Calculated properties

At the rev-vdW-DF2//r2SCAN+rVV10 level, the reaction [C6H6N]* + Hf(MeCp)2Me(OMe) → Me* + [C6H6N]Hf(MeCp)2(OMe) (Hf(MeCp)2Me(OMe) = methoxo(methyl)bis(methylcyclopentadienyl)hafnium) at a full inhibitor layer of aniline (bound by aniline + OH* → C6H6N* + H2O; 4.2 per nm²), less one molecule per cell, on a-HfO2 with an OH site density of 6.7 sites/nm² (1.19 nm² of surface per supercell) (remark: not checked against measurements; one patch of a glass that a learned potential made) shows a ΔETS (vs. separated reactants) of 1.64 eV, a reaction barrier from the adsorbed state of 2.37 eV, a ΔE, separated reactants → adsorbed products of -0.24 eV and a net reaction energy with reactants and products at infinite separation of 0.64 eV.

According to r2SCAN+rVV10, the reaction benzotriazole → C6H4N3* + H* (by N-H scission) on a-Al2O3 with an OH site density of 7.2 sites/nm² (1.11 nm² of surface per supercell) (remark: this method missed its lab check on barriers; a higher saddle may lie on the way; one patch of a glass that a learned potential made; other bonds change too; the slab has a lower form) has a ΔETS (vs. separated reactants) of -1.02 eV.

According to optB88-vdW//r2SCAN+rVV10, the reaction [C2F3O2]* + Ru(EtCp)2 → EtCp* + [C2F3O2]Ru(EtCp) (Ru(EtCp)2 = bis(ethylcyclopentadienyl)ruthenium) at a full inhibitor layer of CF3COOH (bound by CF3COOH + NH2* → C2O2F3* + NH3; 3.4 per nm²), less one molecule per cell, on amorphous Si3N4 with surface densities of 4.3 NH2 and 4.3 NH per nm² (1.16 nm² of surface per supercell) (remark: not checked against measurements; from a constrained structure, not a true saddle; its edge-sharing tetrahedra may be unusually reactive; one patch of a glass that a learned potential made; the slab has a lower form) has a ΔETS (vs. separated reactants) of 3.77 eV and a reaction barrier from the adsorbed state of 4.89 eV.

At the RPBE//r2SCAN+rVV10 level, the reaction PH3(g) → PH2* + H* (dissociative adsorption) at neighbouring atoms of two dimers in one row (bare Ge and bare Ge) on 2×1-reconstructed clean Si(001) (slab model with a 2.36 nm² lateral cell) (remark: r2SCAN+rVV10 missed its lab check on barriers; a higher saddle may lie on the way; the path was followed in a higher electronic state) shows a relative energy of the transition state (zero = separated reactants) of 0.42 eV and a backward reaction barrier of 1.07 eV.

According to optB88-vdW//r2SCAN+rVV10, the reaction Hf(MeCp)2Me(OMe) → Hf(MeCp)2(OMe)* + Me* (Hf(MeCp)2Me(OMe) = methoxo(methyl)bis(methylcyclopentadienyl)hafnium) at a full inhibitor layer of acetic acid (bound by AcOH → C2H3O2* + ½ H2; 7.4 per nm²) on clean W(110) surface (1.48 nm² of surface per supercell) (remark: not checked against measurements; from a constrained structure, not a true saddle) has a ΔETS (vs. separated reactants) of 6.32 eV and an increase in TS energy caused by the inhibitor, relative to the uninhibited surface, each at its best site of 8.73 eV.

According to r2SCAN+rVV10, the reaction Si-N + H2 → Si-H + H-N of one molecule with one Si-N bond in hydrogenated amorphous silicon nitride (SiN:H) with 20% H (modelled as Si44N62H26) (at one 1.88 Å bond picked for a low transition state, with the attacked Si bonded to 4 N, and the leaving N to 3 Si at angles of 119° and 129° to the bond) (remark: barely checked against measurements; the glass is a bond-switching model; probably about 0.2 eV too low, to judge by coupled cluster on molecules; counted from a lower form of the glass) has an E(TS) − E(free molecule) − E(empty glass) of 1.29 eV.

According to optB88-vdW//r2SCAN+rVV10, the reaction Hf(NMe2)4 → C8H23HfN4* + H* (by C-H scission; Hf(NMe2)4 = tetrakis(dimethylamido)hafnium) at a full inhibitor layer of butanethiol (bound by BuSH → C4H9S* + ½ H2; 6.1 per nm²) on bare Cu(111) (1.48 nm² cell) (remark: not checked against measurements; a surface atom is drawn up, over an unknown barrier; from a constrained structure, not a true saddle) has a ΔETS (vs. separated reactants) of 2.96 eV and a reaction barrier from the adsorbed state of 3.68 eV.

According to rev-vdW-DF2//r2SCAN+rVV10, the reaction MoCl5 → MoCl4* + Cl* at a full inhibitor layer of trimethoxy(propyl)silane (bound by Si(nPr)(OMe)3 → SiC6H15O3* + ½ H2; 1.8 per nm²), less one molecule per cell, on clean Pt(111) surface (1.67 nm² of surface per supercell) (remark: not checked against measurements; its electronic state is in doubt) has a ΔETS (vs. separated reactants) of -2.78 eV, a reaction barrier from the adsorbed state of 0.22 eV, an increase in TS energy caused by the inhibitor, relative to the uninhibited surface, each at its best site of -0.42 eV and a ΔE, separated reactants → adsorbed products of -3.00 eV.

According to r2SCAN+rVV10, the reaction O-H* + HfCl4 → O-HfCl3* + HCl at a full inhibitor layer of methanesulfonic acid (bound by MeSO3H + OH* → CH3SO3* + H2O; 3.4 per nm²), less one molecule per cell, on a-SiO2 with an OH site density of 4.1 sites/nm² (1.45 nm² of surface per supercell) (remark: not checked against measurements; one patch of a glass that a learned potential made; the slab has a lower form) has a ΔETS (vs. separated reactants) of -0.36 eV, a reaction barrier from the adsorbed state of 0.88 eV, an increase in TS energy caused by the inhibitor, relative to the uninhibited surface, each at its best site of 0.37 eV, a ΔE, separated reactants → adsorbed products of -0.54 eV and a net reaction energy with reactants and products at infinite separation of -0.46 eV.

At the r2SCAN+rVV10 level, the reaction O-H* + MoCl5 → O-MoCl4* + HCl at a full inhibitor layer of (dimethylamino)trimethylsilane (bound by SiMe3(NMe2) + H* → SiC3H9* + C2H7N; 3.0 per nm²), less one molecule per cell, on hydroxylated m-ZrO2(-111) with 4.5 bridging OH/nm² (1.33 nm² of surface per supercell) (remark: not checked against measurements; from a constrained structure, not a true saddle) shows a ΔETS (vs. separated reactants) of -1.59 eV, a reaction barrier from the adsorbed state of 0.37 eV and an increase in TS energy caused by the inhibitor, relative to the uninhibited surface, each at its best site of 0.50 eV.

At the optB88-vdW//r2SCAN+rVV10 level, the reaction [C5H7O2]* + Ru(PhEt)(Et-chd) → [C5H7O2]Ru(PhEt)* + Et-chd (Ru(PhEt)(Et-chd) = (1-ethyl-1,4-cyclohexadiene)(ethylbenzene)ruthenium) at a full inhibitor layer of acetylacetone (enol) (bound by Hacac → C5H7O2* + ½ H2; 2.5 per nm²), less one molecule per cell, on bare Ru(0001) (1.57 nm² cell) (remark: not checked against measurements; from a constrained structure, not a true saddle; the constraint may raise the top; the true top may be higher) shows a ΔETS (vs. separated reactants) of 1.04 eV and a reaction barrier from the adsorbed state of 2.39 eV.

According to optB88-vdW//r2SCAN+rVV10, the reaction [C6H18NSi2]* + MoO2Cl2 → Cl* + [C6H18NSi2]MoO2Cl* at a full inhibitor layer of hexamethyldisilazane (bound by SiMe3(NHSiMe3) → Si2C6H18N* + ½ H2; 1.7 per nm²) on bare TiN(100) (1.78 nm² cell) (remark: not checked against measurements; a lower path may exist; its electronic state is in doubt; the top may be a constrained point on the way into the layer) has a ΔETS (vs. separated reactants) of -0.36 eV.

At the r2SCAN on r2SCAN+rVV10 geometries level, the reaction Si-H + HF → Si-F + H2 of one molecule with one Si-H bond in a-SiCN:H with 39 at.% H (modeled as Si36N22C28H54) (at one 1.5 Å bond picked for a low product, with the attacked Si bonded to 1 H, 2 N and 1 C, and the leaving H to 1 Si) (remark: barely checked against measurements; the glass is a bond-switching model; probably about 0.2 eV too low, to judge by coupled cluster on molecules) shows an E(TS) − E(free molecule) − E(empty glass) of 1.12 eV and a ΔE‡ relative to the molecule's lowest minimum beside the bond of 1.42 eV.

According to optB88-vdW//r2SCAN+rVV10, the reaction Mo(PhEt)2 → C16H19Mo* + H* (by C-H scission; Mo(PhEt)2 = bis(ethylbenzene)molybdenum) at a full inhibitor layer of ethanol (bound by EtOH → C2H5O* + ½ H2; 5.9 per nm²) on bare Mo(110) (1.54 nm² cell) (remark: not checked against measurements; an unconfirmed saddle) has a ΔETS (vs. separated reactants) of 0.73 eV, a reaction barrier from the adsorbed state of 1.38 eV and an increase in TS energy caused by the inhibitor, relative to the uninhibited surface, each at its best site of 3.59 eV.

According to PBE0-D3(BJ) on r2SCAN+rVV10 geometries, the reaction In-O + H2O → In-OH + H-O of one molecule with one In-O bond in amorphous phase of In2O3 (one bond selected for low ETS, r = 2.02 Å, CN(attacked In) = 6 O, CN(leaving O) = 3 In, θ(In–O–In) = 98° and 138° relative to the bond) (remark: barely checked against measurements; a learned potential made the glass; other bonds change too; probably about 0.2 eV too low, to judge by coupled cluster on molecules; the search is unsure in glasses with a metal; the attacked bond doesn't fully break) has an E(TS) − E(free molecule) − E(empty glass) of 0.13 eV and a ΔE‡ relative to the molecule's lowest minimum beside the bond of 0.54 eV.

According to PBE0-D3(BJ) on r2SCAN+rVV10 geometries, the reaction Si-C + H2 → Si-H + H-C of one molecule with one Si-C bond in H-containing amorphous SiOCN (11 at.% H, simulated as Si40O40N18C10H14) (scissile bond of 1.98 Å chosen to give a low-energy product, attacked Si center bearing 3 O and 1 C, departing C bearing 2 H and 2 Si, angled 101°, 102° and 140° from that bond) (remark: barely checked against measurements; the glass is a bond-switching model; other bonds change too; probably about 0.2 eV too low, to judge by coupled cluster on molecules) has an E(TS) − E(free molecule) − E(empty glass) of 1.95 eV and a ΔE‡ relative to the molecule's lowest minimum beside the bond of 2.12 eV.